DFT results

[GGA-PBE] Ga3InP2Sb2 (space group Fmm2, no. 42) (remark: doubtful: it includes the strain energy of another functional's geometry): energy of mixing from In2PSb and Ga2PSb in the P-4m2 structure = 7.848 meV/atom